Within GGA-PBEsol, the (100) surface of Cd6S5Te (C2) (18.9 Å film) is found to have a surface energy per unit area of 0.42 J m-2.

the (100) orthorhombic perovskite NaO3Os surface (thickness t = 10.7 Å) was studied in MACE-MPA-0 (machine-learned potential), where its surface energy per unit area equals 1.04 J m-2.

the (010) CoCu4Pt2 surface (Immm) (thickness t = 9.0 Å) was studied in r²SCAN, where its surface energy per unit area equals 1.90 J m-2.

Within optPBE-vdW, the (100) surface of Ag2HgGeSe4 (I-42m) (11.8 Å film) (remark: doubtful: it includes the strain energy of another functional's geometry) is found to have a surface energy per unit area of 0.44 J m-2.